| Crystal | Symmetry | Functional | Remark | Energy of mixing from Sc2Pd2Sn and Sc2Pd2Pb in the P4/mbm structure [meV/atom] |
|---|---|---|---|---|
| Sc4Pd4SnPb | No. 83 | LDA | doubtful: it includes the strain energy of another functional's geometry | -0.655 |